First-principles data

Q: What does scalar-relativistic r2SCAN give for an isolated pair of neutral He and Mo atoms (lowest electronic state found, positive if the Mo end is positive)?
A: The dipole moment (1.3 Å apart) is 0.59 D, the dipole moment (1.4 Å apart) is -3.30 D, the dipole moment (1.5 Å apart) is -3.14 D, the dipole moment (1.6 Å apart) is -2.92 D, the dipole moment (1.8 Å apart) is -2.42 D and the dipole moment (2 Å apart) is -1.93 D.

Task: estimate the PBE0-D3(BJ) result for gaseous [Bi(OH)3]2.
Answer: dipole moment 4.28 D, HOMO energy -7.65 eV, calculated HOMO-LUMO gap 6.53 eV, zero-point energy 214.0 kJ/mol, standard entropy at 298 K 504 J/(mol K) and harmonic wavenumber of the strongest infrared band 3596 cm-1

Task: estimate the scalar-relativistic r2SCAN result for an isolated pair of neutral Cd and Pt atoms (lowest electronic state found, positive if the Pt end is positive).
Answer: dipole moment (0.4 Å apart) 1.39 D, dipole moment (0.45 Å apart) -0.01 D, dipole moment (0.5 Å apart) -1.60 D, dipole moment (0.6 Å apart) 1.02 D, dipole moment (0.7 Å apart) 0.25 D and dipole moment (0.8 Å apart) 0.52 D

Q: What does PBE0-D3(BJ) give for gaseous NbOCl3?
A: The dipole moment is 1.05 D, the HOMO energy is -9.84 eV, the calculated HOMO-LUMO gap is 6.52 eV, the zero-point energy is 18.8 kJ/mol and the standard entropy at 298 K is 355 J/(mol K).